Relaxed structures from a DFT study of these cases, among others:
- an antiparallel bilayer of GaSe-type InS in AbbA BaaB stacking; sites lettered from the bottom, anions in capitals
- an antiparallel bilayer of GaSe-type InS in AbbA CbbC stacking; sites lettered from the bottom, anions in capitals
- an antiparallel bilayer of GaSe-type InS midway between AbbA BaaB and AbbA CbbC stacking; sites lettered from the bottom, anions in capitals
- an antiparallel bilayer of GaSe-type InS in AbbA AccA stacking; sites lettered from the bottom, anions in capitals
- an antiparallel bilayer of GaSe-type InS sliding from AbbA BaaB to AbbA CbbC stacking; sites lettered from the bottom, anions in capitals
- an antiparallel bilayer of GaSe-type InS with its upper layer shifted 1/6 of the cell's long diagonal from AbbA AccA stacking; sites lettered from the bottom, anions in capitals
- an antiparallel bilayer of GaSe-type InS with its upper layer shifted 5/12 of the cell's long diagonal from AbbA AccA stacking; sites lettered from the bottom, anions in capitals
- an antiparallel bilayer of GaSe-type InS with its upper layer shifted 7/12 of the cell's long diagonal from AbbA AccA stacking; sites lettered from the bottom, anions in capitals

They can include metastable forms, forms that only their symmetry keeps from distorting, and reference structures, such as a clean host or a free molecule. Many lattices were held, and may come from another functional.

A free-standing sheet (4 In and 4 S atoms), relaxed in r2SCAN+rVV10:
8
Lattice="3.3392 -1.9279 0 3.3392 1.9279 0 0 0 28" pbc="T T F"
S 0 0 6.959
In 2.226 0 8.143
In 2.226 0 10.935
S 0 0 12.119
S 0 0 15.881
In 4.452 0 17.065
In 4.452 0 19.857
S 0 0 21.041

A free-standing sheet (4 In and 4 S atoms), relaxed in r2SCAN+rVV10 with the layers' lateral shift held:
8
Lattice="3.3392 -1.9279 0 3.3392 1.9279 0 0 0 28" pbc="T T F"
S 0.023 0 7.125
In 2.249 0 8.308
In 2.205 0 11.1
S 6.653 0 12.283
S 1.139 0 15.717
In 5.586 0 16.9
In 5.542 0 19.692
S 1.09 0 20.875

A free-standing sheet (4 In and 4 S atoms), relaxed in r2SCAN+rVV10:
8
Lattice="3.3392 -1.9279 0 3.3392 1.9279 0 0 0 28" pbc="T T F"
S 0 0 7.323
In 2.226 0 8.507
In 2.226 0 11.299
S 0 0 12.479
S 2.226 0 15.521
In 0 0 16.701
In 0 0 19.493
S 2.226 0 20.677

A free-standing sheet (4 In and 4 S atoms), relaxed in r2SCAN+rVV10 with the layers' lateral shift held:
8
Lattice="3.3392 -1.9279 0 3.3392 1.9279 0 0 0 28" pbc="T T F"
S 6.666 0 7.292
In 2.213 0 8.476
In 2.239 0 11.268
S 0.013 0 12.448
S 2.77 0 15.552
In 0.544 0 16.732
In 0.57 0 19.524
S 2.795 0 20.708

A free-standing sheet (4 In and 4 S atoms), relaxed in r2SCAN+rVV10 with the layers' lateral shift held:
8
Lattice="3.3392 -1.9279 0 3.3392 1.9279 0 0 0 28" pbc="T T F"
S 6.674 0 7.264
In 2.222 0 8.447
In 2.232 0 11.239
S 0.003 0 12.421
S 3.336 0 15.579
In 1.108 0 16.761
In 1.118 0 19.553
S 3.343 0 20.736

A free-standing sheet (4 In and 4 S atoms), relaxed in r2SCAN+rVV10 with the layers' lateral shift held:
8
Lattice="3.3392 -1.9279 0 3.3392 1.9279 0 0 0 28" pbc="T T F"
S 0.008 0 7.3
In 2.234 0 8.483
In 2.22 0 11.276
S 6.668 0 12.457
S 3.906 0 15.543
In 1.676 0 16.724
In 1.661 0 19.517
S 3.888 0 20.7

A free-standing sheet (4 In and 4 S atoms), relaxed in r2SCAN+rVV10:
8
Lattice="3.3392 -1.9279 0 3.3392 1.9279 0 0 0 28" pbc="T T F"
S 0 0 7.346
In 2.226 0 8.529
In 2.226 0 11.321
S 0 0 12.503
S 4.452 0 15.497
In 2.226 0 16.679
In 2.226 0 19.471
S 4.452 0 20.654

A free-standing sheet (4 In and 4 S atoms), relaxed in r2SCAN+rVV10 with the layers' lateral shift held:
8
Lattice="3.3392 -1.9279 0 3.3392 1.9279 0 0 0 28" pbc="T T F"
S 6.659 0 7.118
In 2.207 0 8.301
In 2.243 0 11.093
S 0.022 0 12.277
S 5.544 0 15.723
In 3.322 0 16.907
In 3.359 0 19.699
S 5.585 0 20.882

A free-standing sheet (4 In and 4 S atoms), relaxed in rev-vdW-DF2:
8
Lattice="3.3601 -1.94 0 3.3601 1.94 0 0 0 28" pbc="T T F"
S 0 0 6.956
In 2.24 0 8.156
In 2.24 0 10.961
S 0 0 12.162
S 0 0 15.838
In 4.48 0 17.039
In 4.48 0 19.844
S 0 0 21.044

A free-standing sheet (4 In and 4 S atoms), relaxed in rev-vdW-DF2 with the layers' lateral shift held:
8
Lattice="3.3601 -1.94 0 3.3601 1.94 0 0 0 28" pbc="T T F"
S 0.023 0 7.111
In 2.264 0 8.31
In 2.219 0 11.115
S 6.695 0 12.316
S 1.146 0 15.684
In 5.621 0 16.885
In 5.577 0 19.69
S 1.097 0 20.889

A free-standing sheet (4 In and 4 S atoms), relaxed in rev-vdW-DF2:
8
Lattice="3.3601 -1.94 0 3.3601 1.94 0 0 0 28" pbc="T T F"
S 0 0 7.307
In 2.24 0 8.506
In 2.24 0 11.311
S 0 0 12.509
S 2.24 0 15.491
In 0 0 16.689
In 0 0 19.494
S 2.24 0 20.693

A free-standing sheet (4 In and 4 S atoms), relaxed in rev-vdW-DF2 with the layers' lateral shift held:
8
Lattice="3.3601 -1.94 0 3.3601 1.94 0 0 0 28" pbc="T T F"
S 6.708 0 7.281
In 2.228 0 8.48
In 2.252 0 11.285
S 0.012 0 12.484
S 2.788 0 15.516
In 0.548 0 16.715
In 0.572 0 19.52
S 2.812 0 20.719

A free-standing sheet (4 In and 4 S atoms), relaxed in rev-vdW-DF2 with the layers' lateral shift held:
8
Lattice="3.3601 -1.94 0 3.3601 1.94 0 0 0 28" pbc="T T F"
S 6.718 0 7.256
In 2.237 0 8.456
In 2.244 0 11.261
S 0.001 0 12.461
S 3.359 0 15.539
In 1.116 0 16.739
In 1.123 0 19.544
S 3.363 0 20.744

A free-standing sheet (4 In and 4 S atoms), relaxed in rev-vdW-DF2 with the layers' lateral shift held:
8
Lattice="3.3601 -1.94 0 3.3601 1.94 0 0 0 28" pbc="T T F"
S 0.01 0 7.306
In 2.25 0 8.505
In 2.233 0 11.31
S 6.708 0 12.51
S 3.933 0 15.49
In 1.687 0 16.69
In 1.67 0 19.495
S 3.91 0 20.694

A free-standing sheet (4 In and 4 S atoms), relaxed in rev-vdW-DF2:
8
Lattice="3.3601 -1.94 0 3.3601 1.94 0 0 0 28" pbc="T T F"
S 0 0 7.358
In 2.24 0 8.557
In 2.24 0 11.362
S 0 0 12.561
S 4.48 0 15.439
In 2.24 0 16.638
In 2.24 0 19.443
S 4.48 0 20.642

A free-standing sheet (4 In and 4 S atoms), relaxed in rev-vdW-DF2 with the layers' lateral shift held:
8
Lattice="3.3601 -1.94 0 3.3601 1.94 0 0 0 28" pbc="T T F"
S 6.699 0 7.111
In 2.219 0 8.31
In 2.258 0 11.115
S 0.024 0 12.317
S 5.576 0 15.683
In 3.342 0 16.885
In 3.381 0 19.69
S 5.621 0 20.889

A free-standing sheet (4 In and 4 S atoms), relaxed in optB86b-vdW:
8
Lattice="3.3499 -1.9341 0 3.3499 1.9341 0 0 0 28" pbc="T T F"
S 0 0 6.959
In 2.233 0 8.163
In 2.233 0 10.963
S 0 0 12.169
S 0 0 15.831
In 4.467 0 17.037
In 4.467 0 19.837
S 0 0 21.041

A free-standing sheet (4 In and 4 S atoms), relaxed in optB86b-vdW with the layers' lateral shift held:
8
Lattice="3.3499 -1.9341 0 3.3499 1.9341 0 0 0 28" pbc="T T F"
S 0.026 0 7.109
In 2.259 0 8.313
In 2.21 0 11.113
S 6.672 0 12.319
S 1.145 0 15.681
In 5.607 0 16.887
In 5.557 0 19.687
S 1.091 0 20.891

A free-standing sheet (4 In and 4 S atoms), relaxed in optB86b-vdW:
8
Lattice="3.3499 -1.9341 0 3.3499 1.9341 0 0 0 28" pbc="T T F"
S 0 0 7.303
In 2.233 0 8.508
In 2.233 0 11.307
S 0 0 12.511
S 2.233 0 15.489
In 0 0 16.693
In 0 0 19.492
S 2.233 0 20.697

A free-standing sheet (4 In and 4 S atoms), relaxed in optB86b-vdW with the layers' lateral shift held:
8
Lattice="3.3499 -1.9341 0 3.3499 1.9341 0 0 0 28" pbc="T T F"
S 6.687 0 7.275
In 2.22 0 8.48
In 2.246 0 11.279
S 0.013 0 12.483
S 2.779 0 15.517
In 0.545 0 16.721
In 0.572 0 19.52
S 2.804 0 20.725

A free-standing sheet (4 In and 4 S atoms), relaxed in optB86b-vdW with the layers' lateral shift held:
8
Lattice="3.3499 -1.9341 0 3.3499 1.9341 0 0 0 28" pbc="T T F"
S 6.697 0 7.25
In 2.23 0 8.455
In 2.238 0 11.255
S 0.001 0 12.46
S 3.349 0 15.54
In 1.112 0 16.745
In 1.12 0 19.545
S 3.353 0 20.75

A free-standing sheet (4 In and 4 S atoms), relaxed in optB86b-vdW with the layers' lateral shift held:
8
Lattice="3.3499 -1.9341 0 3.3499 1.9341 0 0 0 28" pbc="T T F"
S 0.01 0 7.301
In 2.243 0 8.505
In 2.226 0 11.305
S 6.687 0 12.509
S 3.921 0 15.491
In 1.683 0 16.695
In 1.665 0 19.495
S 3.898 0 20.699

A free-standing sheet (4 In and 4 S atoms), relaxed in optB86b-vdW:
8
Lattice="3.3499 -1.9341 0 3.3499 1.9341 0 0 0 28" pbc="T T F"
S 0 0 7.335
In 2.233 0 8.54
In 2.233 0 11.34
S 0 0 12.545
S 4.467 0 15.455
In 2.233 0 16.66
In 2.233 0 19.46
S 4.467 0 20.665

A free-standing sheet (4 In and 4 S atoms), relaxed in optB86b-vdW with the layers' lateral shift held:
8
Lattice="3.3499 -1.9341 0 3.3499 1.9341 0 0 0 28" pbc="T T F"
S 6.677 0 7.108
In 2.21 0 8.313
In 2.253 0 11.113
S 0.026 0 12.319
S 5.557 0 15.681
In 3.33 0 16.887
In 3.373 0 19.687
S 5.606 0 20.892

A free-standing sheet (4 In and 4 S atoms), relaxed in LDA:
8
Lattice="3.2943 -1.902 0 3.2943 1.902 0 0 0 28" pbc="T T F"
S 0 0 7.077
In 2.196 0 8.264
In 2.196 0 11.009
S 0 0 12.2
S 0 0 15.8
In 4.392 0 16.991
In 4.392 0 19.736
S 0 0 20.923

A free-standing sheet (4 In and 4 S atoms), relaxed in LDA with the layers' lateral shift held:
8
Lattice="3.2943 -1.902 0 3.2943 1.902 0 0 0 28" pbc="T T F"
S 0.019 0 7.233
In 2.216 0 8.42
In 2.178 0 11.166
S 6.568 0 12.356
S 1.119 0 15.644
In 5.509 0 16.834
In 5.471 0 19.58
S 1.079 0 20.767

A free-standing sheet (4 In and 4 S atoms), relaxed in LDA:
8
Lattice="3.2943 -1.902 0 3.2943 1.902 0 0 0 28" pbc="T T F"
S 0 0 7.449
In 2.196 0 8.637
In 2.196 0 11.383
S 0 0 12.571
S 2.196 0 15.429
In 0 0 16.617
In 0 0 19.363
S 2.196 0 20.551

A free-standing sheet (4 In and 4 S atoms), relaxed in LDA with the layers' lateral shift held:
8
Lattice="3.2943 -1.902 0 3.2943 1.902 0 0 0 28" pbc="T T F"
S 6.576 0 7.414
In 2.183 0 8.601
In 2.209 0 11.347
S 0.013 0 12.537
S 2.733 0 15.463
In 0.536 0 16.653
In 0.562 0 19.399
S 2.758 0 20.586

A free-standing sheet (4 In and 4 S atoms), relaxed in LDA with the layers' lateral shift held:
8
Lattice="3.2943 -1.902 0 3.2943 1.902 0 0 0 28" pbc="T T F"
S 6.585 0 7.396
In 2.192 0 8.583
In 2.202 0 11.329
S 0.002 0 12.519
S 3.292 0 15.481
In 1.093 0 16.671
In 1.102 0 19.417
S 3.298 0 20.604

A free-standing sheet (4 In and 4 S atoms), relaxed in LDA with the layers' lateral shift held:
8
Lattice="3.2943 -1.902 0 3.2943 1.902 0 0 0 28" pbc="T T F"
S 0.01 0 7.45
In 2.206 0 8.638
In 2.189 0 11.384
S 6.577 0 12.574
S 3.855 0 15.426
In 1.654 0 16.616
In 1.637 0 19.362
S 3.834 0 20.55

A free-standing sheet (4 In and 4 S atoms), relaxed in LDA:
8
Lattice="3.2943 -1.902 0 3.2943 1.902 0 0 0 28" pbc="T T F"
S 0 0 7.508
In 2.196 0 8.695
In 2.196 0 11.442
S 0 0 12.632
S 4.392 0 15.368
In 2.196 0 16.558
In 2.196 0 19.305
S 4.392 0 20.492

A free-standing sheet (4 In and 4 S atoms), relaxed in LDA with the layers' lateral shift held:
8
Lattice="3.2943 -1.902 0 3.2943 1.902 0 0 0 28" pbc="T T F"
S 6.573 0 7.231
In 2.18 0 8.419
In 2.21 0 11.165
S 0.018 0 12.355
S 5.472 0 15.645
In 3.28 0 16.835
In 3.311 0 19.581
S 5.507 0 20.769

A free-standing sheet (4 In and 4 S atoms), relaxed in r2SCAN+rVV10 with the layers' lateral shift held:
8
Lattice="3.3392 -1.9279 0 3.3392 1.9279 0 0 0 28" pbc="T T F"
S 3.336 1.904 7.209
In 2.222 -0.025 8.392
In 2.231 0.022 11.184
S 3.342 -1.901 12.367
S 3.336 0.455 15.633
In 1.109 0.46 16.816
In 1.117 0.507 19.608
S 3.343 0.506 20.791
